Computed values

Calculations on CrNi3Te4 (space group R3m) (spins parallel) with r2SCAN yield a magnetic moment per atom of 0.2 μ_B/atom. Calculations on C4H12Br4FeP (space group F-43m) (+2% equibiaxial strain in (001), other strain components zero) with TASK yield a magnetic moment per atom of 0.2 μ_B/atom. Calculations on Ba4Fe (space group Pm-3m) with HISS yield a magnetic moment per atom of 0.5 μ_B/atom. With PBEsol, we obtain for Na3CrH6 (space group C2/m) (-0.5% biaxial strain in the (001) plane) a magnetic moment per atom of 0.3 μ_B/atom. Calculations on CsVSe2 (space group C2/c) (FM) with LDA yield a magnetic moment per atom of 0.1 μ_B/atom. With r2SCAN, we obtain for Mn3Fe2Co2 (space group Fmmm) (6 GPa) (remark: doubtful: the run may have ended in a false, metastable or unconverged electronic or spin state) a magnetic moment per atom of 2.1 μ_B/atom. Calculations on LuCr2AlO6 (space group R3) (lattice fixed to that of ScCr2AlO6) with PBEsol+U yield a magnetic moment per atom of 0.6 μ_B/atom. Calculations on NbFePd4 (space group Cmmm) with r2SCAN yield a magnetic moment per atom of 0.0 μ_B/atom. With MS1, we obtain for Li3CrH6 (space group C2/m) a magnetic moment per atom of 0.3 μ_B/atom. Calculations on Cr2Ru3Rh3Zn4 (space group Pmmm) with PBEsol (remark: doubtful) yield a magnetic moment per atom of 0.2 μ_B/atom. Calculations on Mn4Co3Ni (space group P4/mmm) with r2SCAN yield a magnetic moment per atom of 2.1 μ_B/atom. With HSE06, we obtain for NbMn2Te6 (space group C2/m) (+0.8% (010) biaxial strain) a magnetic moment per atom of 0.7 μ_B/atom.